At the GGA-PBEsol level, lead replacing ruthenium (PbRu) in B2 TiRu (12.5% Pb) shows a D(E) averaged from about 0.4 eV below to about 0.4 eV above E$_F$ of 0.680 states/eV per atom.
According to GGA-PBEsol, the (101) surface of AuAl (I4/mcm) (10.5 Å film) has a D(E) averaged from about 0.2 eV below to about 0.2 eV above E$_F$ of 0.361 states/eV per atom.
According to TASK, the (010) surface plane of monoclinic Sc3 Se1 Te1 (P2$_1$/m) (7.8 Å film) has a D(E) averaged from about 0.2 eV below to about 0.2 eV above E$_F$ of 0.752 states/eV per atom.
At the r²SCAN level, orthorhombic ordered AlP$_{0.4}$As$_{0.6}$ (Imm2) shows a reciprocal of the direction-averaged inverse hole effective mass of 0.408 m₀.